Calculated properties

Task: estimate the ωB97M-V/C-PCM//B3LYP-D4 result for the reaction in which H2O2 in water oxidizes the silicon–germanium bond of the SiGe model cluster SiH2(GeH3)-GeH3 (1 M etchant plus 3 more explicit water molecules, one-step oxidation channel, not the lowest channel identified) (remark: this method missed its lab check; ωB97M-V's barriers for Ge and SiGe are far above those from measured etch rates).
Answer: Gibbs energy barrier at 25 °C (largest rise from the reactants or any minimum reached first) 146.1 kJ/mol

Q: What does LC-ωPBE-D3(BJ)/SMD//B3LYP-D4 give for the reaction of the MoO3 model cluster MoO2(OH)-OMoO2OH with HF2⁻ and NH4⁺ in water that breaks the Mo–O bond (via initial addition of the incoming ligand to the metal, 1 M etchant as a preformed complex, 3 added explicit waters) (remark: this method missed its lab check; the metal has fewer neighbors than in many solids, so may react far more easily than its film; the metal may hold too few waters; ωB97M-V's barriers on metals are below measured ones; forms with a further bridge, which can be much lower, were left out)?
A: The Gibbs energy barrier at 25 °C (largest rise from the reactants or any minimum reached first) is 17.4 kJ/mol and the log10 of the Eyring rate per bond in s⁻¹ (25 °C, 1 mol/L of preassociated etchant) is 9.7.

Task: estimate the PBE0-D3(BJ)/SMD//B3LYP-D4 result for Si–O bond scission in Si(OSiH3)2Cl-OSiH3, a molecular model of SiO2, via acidic hydrolysis with H3O⁺ in water (microsolvated by 3 extra waters, 1 mol/L etchant, associative route, not the most favorable path found) (remark: this method missed its lab check; a structure keeps a stray imaginary mode; probably too high, as the hydronium must stay beside the bond).
Answer: Gibbs energy barrier at 25 °C (largest rise from the reactants or any minimum reached first) 124.1 kJ/mol

Task: estimate the r2SCAN-D4/SMD//B3LYP-D4 result for the aqueous oxidation of the Si-Ge bond of SiH2(GeH3)-GeH3 (a cluster model of SiGe) by peracetic acid (3 further explicit waters, etchant at 1 mol/L, one-step oxidation) (remark: this method missed its lab check; ωB97M-V's barriers for Ge and SiGe are far above those from measured etch rates).
Answer: Gibbs energy barrier at 25 °C (largest rise from the reactants or any minimum reached first) 76.8 kJ/mol and log10 of the Eyring rate per bond in s⁻¹ (25 °C, 1 mol/L of etchant) -0.7

Task: estimate the ωB97M-V/C-PCM//B3LYP-D4 result for Si nitride Si-N bond cleavage by F⁻ (Si(OH)3-NHSiF3 cluster, water as solvent) (3 extra explicit H2O, [etchant] = 1 M, associative pathway) (remark: this method missed its lab check; ωB97M-V's Si-N barriers are far below those from measured etch rates).
Answer: Gibbs energy barrier at 25 °C (largest rise from the reactants or any minimum reached first) 64.2 kJ/mol and log10 of the Eyring rate per bond in s⁻¹ (25 °C, 1 mol/L of etchant) 1.5

Task: estimate the ωB97M-V/SMD//B3LYP-D4 result for the aqueous cleavage of the Si-Si bond of Si(SiH3)F2-SiH3 (a cluster model of silicon) by acid hydrolysis with H3O⁺ (3 further explicit waters, etchant at 1 mol/L, an alternative to the lowest path found, associative path) (remark: this method missed its lab check; probably too high, as the hydronium must stay beside the bond).
Answer: Gibbs energy barrier at 25 °C (largest rise from the reactants or any minimum reached first) 152.7 kJ/mol

Q: What does LC-ωPBE-D3(BJ)/SMD//B3LYP-D4 give for Ge–Ge bond cleavage in Ge(GeH3)(OH)2-GeH3 (Ge cluster model) by H2O, assisted by H3PO4, in aqueous solution (1 M etchant, +3 explicit H2O, direct reaction, no adduct formed) (remark: this method missed its lab check; ωB97M-V's barriers for Ge and SiGe are far above those from measured etch rates)?
A: The Gibbs energy barrier at 25 °C (largest rise from the reactants or any minimum reached first) is 151.1 kJ/mol and the log10 of the Eyring rate per bond in s⁻¹ (25 °C, 1 mol/L of etchant) is -13.7.

Task: estimate the PBE0-D3(BJ)/SMD//B3LYP-D4 result for the aqueous GeH(GeH3)2-H + OH⁻ reaction (Ge–H scission in a cluster model of Ge) (4 additional explicit waters, etchant concentration 1 mol/L, direct mechanism with no adduct formation, alternative to the lowest-energy path located) (remark: this method missed its lab check; ωB97M-V's barriers for Ge and SiGe are far above those from measured etch rates).
Answer: Gibbs energy barrier at 25 °C (largest rise from the reactants or any minimum reached first) 127.1 kJ/mol

Task: estimate the DLPNO-CCSD(T)/CBS//B3LYP-D4 plus ωB97M-V/SMD solvation result for Si–C bond cleavage by aqueous HF2⁻ in the low-k organosilicate cluster model SiF3-CH3 (1 further explicit water, etchant at 1 mol/L, an alternative to the lowest path found, associative path) (remark: this method missed its lab check; with so few waters the separated reactants lie too high, so the etchant seems too reactive).
Answer: Gibbs energy barrier at 25 °C (largest rise from the reactants or any minimum reached first) 137.5 kJ/mol

Task: estimate the ωB97M-V/C-PCM//B3LYP-D4 result for the cleavage of the Si–Ge bond by aqueous HF2⁻ in the Si(GeH3)(OH)2-GeH3 cluster model of SiGe (no further explicit waters, etchant at 1 mol/L, associative path) (remark: this method missed its lab check; with so few waters the separated reactants lie too high, so the etchant seems too reactive; ωB97M-V's barriers for Ge and SiGe are far above those from measured etch rates).
Answer: Gibbs energy barrier at 25 °C (largest rise from the reactants or any minimum reached first) 36.8 kJ/mol and log10 of the Eyring rate per bond in s⁻¹ (25 °C, 1 mol/L of etchant) 6.3

Q: What does r2SCAN-D4/SMD//B3LYP-D4 give for the cleavage of the Al–O bond by aqueous HF2⁻ in the AlF2(H2O)-OAl(OH)2(H2O) cluster model of Al2O3 (3 additional explicit H₂O, etchant at 1 mol L⁻¹, path starting with binding of the new group at the metal center) (remark: this method missed its lab check; the metal has fewer neighbors than in many solids, so may react far more easily than its film; the metal may hold too few waters; ωB97M-V's barriers on metals are below measured ones; forms with a further bridge, which can be much lower, were left out)?
A: The Gibbs energy barrier at 25 °C (largest rise from the reactants or any minimum reached first) is 28.1 kJ/mol and the log10 of the Eyring rate per bond in s⁻¹ (25 °C, 1 mol/L of etchant) is 7.9.

Q: What does ωB97M-V/C-PCM//B3LYP-D4 give for Si–Si hydrolysis of Si(OH)3-SiH3 (silicon cluster model, aqueous, HF-assisted) (3 extra explicit H2O, [etchant] = 1 M, associative pathway) (remark: this method missed its lab check)?
A: The Gibbs energy barrier at 25 °C (largest rise from the reactants or any minimum reached first) is 112.4 kJ/mol and the log10 of the Eyring rate per bond in s⁻¹ (25 °C, 1 mol/L of etchant) is -6.9.

Task: estimate the r2SCAN-D4/SMD//B3LYP-D4 result for aqueous Si-N acid hydrolysis of Si(NH2)3-NH2 (SiN cluster model) with H3O⁺ (microsolvated by 3 extra waters, 1 mol/L etchant, associative route, not the most favorable path found) (remark: this method missed its lab check; ωB97M-V's Si-N barriers are far below those from measured etch rates).
Answer: Gibbs energy barrier at 25 °C (largest rise from the reactants or any minimum reached first) 41.2 kJ/mol

Q: What does ωB97M-V/SMD//B3LYP-D4 give for acidic Zr–N hydrolysis of Zr(OH)3-NHZr(OH)3 (oxidized Zr nitride surface cluster) with H3O⁺(aq) (reactants plus 3 explicit H2O, etchant conc. 1 M, hydrolysis route) (remark: this method missed its lab check; rough, as its top isn't a saddle; the metal has fewer neighbors than in many solids, so may react far more easily than its film; the metal may hold too few waters; ωB97M-V's barriers on metals are below measured ones; forms with a further bridge, which can be much lower, were left out)?
A: The Gibbs energy barrier at 25 °C (largest rise from the reactants or any minimum reached first) is 54.6 kJ/mol and the log10 of the Eyring rate per bond in s⁻¹ (25 °C, 1 mol/L of etchant) is 3.2.

Task: estimate the ωB97M-V/SMD//B3LYP-D4 result for hydrolytic cleavage of the silicon–nitrogen bond of the SiCN model compound Si(NH2)3-NHSi(CH3)3 facilitated by aqueous H3PO4 (3 extra explicit H2O, [etchant] = 1 M, associative pathway) (remark: this method missed its lab check; the vibrations don't confirm a saddle; probably overstates the barrier, as another protonated group would leave first; ωB97M-V's Si-N barriers are far below those from measured etch rates).
Answer: Gibbs energy barrier at 25 °C (largest rise from the reactants or any minimum reached first, even off the path) 85.8 kJ/mol and log10 of the Eyring rate per bond in s⁻¹ (25 °C, 1 mol/L of etchant) -2.2

Task: estimate the ωB97M-V/C-PCM//B3LYP-D4 result for the cleavage of the Ga–P bond by aqueous OH⁻ in the Ga(OH)2(H2O)-PH2 cluster model of GaP (3 further explicit waters, etchant at 1 mol/L, an alternative to the lowest path found, hydrolysis) (remark: this method missed its lab check; the metal has fewer neighbors than in many solids, so may react far more easily than its film; the metal may hold too few waters; ωB97M-V's barriers on metals are below measured ones).
Answer: Gibbs energy barrier at 25 °C (largest rise from the reactants or any minimum reached first) 120.7 kJ/mol

Task: estimate the PBE0-D3(BJ)/SMD//B3LYP-D4 result for Ge-O bond breaking by H2O2(aq), without O-O scission, in GeO2 modeled as a Ge(OH)3-OGeH3 cluster (3 extra explicit H2O, [etchant] = 1 M, associative pathway) (remark: this method missed its lab check).
Answer: Gibbs energy barrier at 25 °C (largest rise from the reactants or any minimum reached first) 53.5 kJ/mol and log10 of the Eyring rate per bond in s⁻¹ (25 °C, 1 mol/L of etchant) 3.4

Task: estimate the LC-ωPBE-D3(BJ)/SMD//B3LYP-D4 result for the aqueous cleavage of the Si-Si bond of SiH2(OH)-SiH2BH3⁻ (a cluster model of boron-doped silicon) by OH⁻ (3 extra explicit H2O, [etchant] = 1 M, associative pathway) (remark: this method missed its lab check; continuum solvation is poor at so high a charge; B3LYP-D4 and ωB97M-V disagree, so the saddle may be misplaced).
Answer: Gibbs energy barrier at 25 °C (largest rise from the reactants or any minimum reached first) 107.3 kJ/mol and log10 of the Eyring rate per bond in s⁻¹ (25 °C, 1 mol/L of etchant) -6.0

Q: What does ωB97M-V/SMD//B3LYP-D4 give for Si–Si bond rupture in aqueous medium with HF2⁻ as the etching species (silicon represented by the cluster Si(OH)3–SiH3) (3 extra explicit H2O, [etchant] = 1 M, associative pathway) (remark: this method missed its lab check)?
A: The Gibbs energy barrier at 25 °C (largest rise from the reactants or any minimum reached first) is 46.7 kJ/mol, the log10 of the Eyring rate per bond in s⁻¹ (25 °C, 1 mol/L of etchant) is 4.6 and the log10 of the second-order Eyring rate constant per bond in L mol⁻¹ s⁻¹ (25 °C, dilute limit) is 4.6.

Task: estimate the r2SCAN-D4/SMD//B3LYP-D4 result for aqueous-phase B–O hydrolysis of the borosilicate glass model B(OH)2–OSi(OH)3 with H3O⁺ as the acid (3 extra explicit H2O, [etchant] = 1 M, associative pathway) (remark: this method missed its lab check; probably too high, as the hydronium must stay beside the bond).
Answer: Gibbs energy barrier at 25 °C (largest rise from the reactants or any minimum reached first) 69.9 kJ/mol and log10 of the Eyring rate per bond in s⁻¹ (25 °C, 1 mol/L of etchant) 0.5

Q: What does LC-ωPBE-D3(BJ)/SMD//B3LYP-D4 give for the P-O bond-breaking step in PSG wet etching by aqueous OH⁻ (cluster model PO(OH)2-OPO(OH)2) (3 additional explicit waters, etchant concentration 1 mol/L, direct mechanism with no adduct formation, alternative to the lowest-energy path located) (remark: this method missed its lab check)?
A: The Gibbs energy barrier at 25 °C (largest rise from the reactants or any minimum reached first) is 125.7 kJ/mol.

Task: estimate the PBE0-D3(BJ)/SMD//B3LYP-D4 result for the H3PO4-aided Si-O hydrolysis step in aqueous etching of Sn silicate (cluster model Si(OH)3-OSn(OH)3) (microsolvated by 3 extra waters, 1 mol/L etchant, associative route, not the most favorable path found) (remark: this method missed its lab check; the metal has fewer neighbors than in many solids, so may react far more easily than its film; the metal may hold too few waters; forms with a further bridge, which can be much lower, were left out).
Answer: Gibbs energy barrier at 25 °C (largest rise from the reactants or any minimum reached first) 56.5 kJ/mol

Q: What does LC-ωPBE-D3(BJ)/SMD//B3LYP-D4 give for the cleavage of the Hf–O bond of the hafnium silicate cluster model HfF3-OSi(OH)3 by HF2⁻ in water (3 additional explicit waters, etchant concentration 1 mol L⁻¹, via initial coordination of the entering ligand to the metal, not the lowest route located) (remark: this method missed its lab check; the metal has fewer neighbors than in many solids, so may react far more easily than its film; the metal may hold too few waters; ωB97M-V's barriers on metals are below measured ones; forms with a further bridge, which can be much lower, were left out)?
A: The Gibbs energy barrier at 25 °C (largest rise from the reactants or any minimum reached first) is 44.9 kJ/mol.

Task: estimate the LC-ωPBE-D3(BJ)/SMD//B3LYP-D4 result for the aqueous cleavage of the Ge-Sn bond of Ge(OH)3-SnH3 (a cluster model of GeSn) by HF2⁻ (3 further explicit waters, etchant at 1 mol/L, associative path) (remark: this method missed its lab check).
Answer: Gibbs energy barrier at 25 °C (largest rise from the reactants or any minimum reached first) 130.7 kJ/mol and log10 of the Eyring rate per bond in s⁻¹ (25 °C, 1 mol/L of etchant) -10.1

Task: estimate the ωB97M-V/SMD//B3LYP-D4 result for F⁻-induced Ge–O bond scission in the GeO2 model cluster GeF3-OGe(OH)3 in water (microsolvated by 3 extra waters, 1 mol/L etchant, associative route, not the most favorable path found) (remark: this method missed its lab check; rough, as a constrained structure stands in for a saddle).
Answer: Gibbs energy barrier at 25 °C (largest rise from the reactants or any minimum reached first) 36.5 kJ/mol

Task: estimate the ωB97M-V/C-PCM//B3LYP-D4 result for the aqueous cleavage of the Si-O bond of Si(CH2SiH3)(OH)2-OSiH3 (a cluster model of a low-k film or a silane's monolayer) by HF2⁻ (microsolvated by 3 extra waters, 1 mol/L etchant, associative route, not the most favorable path found) (remark: this method missed its lab check).
Answer: Gibbs energy barrier at 25 °C (largest rise from the reactants or any minimum reached first) 83.5 kJ/mol

Task: estimate the r2SCAN-D4/SMD//B3LYP-D4 result for the aqueous cleavage of the Ge-S bond of Ge(OH)3-SGeH3 (a cluster model of sulfur-passivated germanium) by H2O2 (keeping its O-O bond) (3 further explicit waters, etchant at 1 mol/L, associative path) (remark: this method missed its lab check).
Answer: Gibbs energy barrier at 25 °C (largest rise from the reactants or any minimum reached first) 82.0 kJ/mol and log10 of the Eyring rate per bond in s⁻¹ (25 °C, 1 mol/L of etchant) -1.6

Task: estimate the LC-ωPBE-D3(BJ)/SMD//B3LYP-D4 result for the cleavage of the Si–O bond by aqueous HF2⁻ in the Si(OH)3-OSi(OH)3 cluster model of SiO2 (6 extra explicit H2O, [etchant] = 1 M, associative pathway) (remark: this method missed its lab check).
Answer: Gibbs energy barrier at 25 °C (largest rise from the reactants or any minimum reached first) 48.4 kJ/mol and log10 of the Eyring rate per bond in s⁻¹ (25 °C, 1 mol/L of etchant) 4.3

Task: estimate the ωB97M-V/SMD//B3LYP-D4 result for NH4⁺-assisted cleavage by F⁻ of the Si–O bond in a Si(OSiH3)2F-OSiH3 cluster representing SiO2 in water (explicit solvation by 3 extra waters, 1 molar etchant in preassociated form, associative channel, distinct from the lowest channel identified) (remark: this method missed its lab check).
Answer: Gibbs energy barrier at 25 °C (largest rise from the reactants or any minimum reached first) 72.1 kJ/mol

Q: What does ωB97M-V/SMD//B3LYP-D4 give for the aqueous cleavage of the Si-Si bond of SiH2(OH)-Si(GeH3)3 (a cluster model of SiGe) by HF2⁻ (3 further explicit waters, etchant at 1 mol/L, associative path) (remark: this method missed its lab check)?
A: The Gibbs energy barrier at 25 °C (largest rise from the reactants or any minimum reached first) is 56.5 kJ/mol, the log10 of the Eyring rate per bond in s⁻¹ (25 °C, 1 mol/L of etchant) is 2.9 and the log10 of the second-order Eyring rate constant per bond in L mol⁻¹ s⁻¹ (25 °C, dilute limit) is 2.9.

Q: What does LC-ωPBE-D3(BJ)/SMD//B3LYP-D4 give for the aqueous cleavage of the Si-Si bond of SiH2(OH)-SiH3 (a cluster model of silicon) by HF2⁻ (3 further explicit waters, etchant at 1 mol/L, an alternative to the lowest path found, associative path) (remark: this method missed its lab check)?
A: The Gibbs energy barrier at 25 °C (largest rise from the reactants or any minimum reached first) is 85.2 kJ/mol.

Q: What does PBE0-D3(BJ)/SMD//B3LYP-D4 give for B-O bond cleavage in B(OH)2-OSi(OH)3 (a borosilicate glass cluster model) by F⁻ in aqueous solution (microsolvated by 3 extra waters, 1 mol/L etchant, associative route, not the most favorable path found) (remark: this method missed its lab check)?
A: The Gibbs energy barrier at 25 °C (largest rise from the reactants or any minimum reached first) is 74.7 kJ/mol.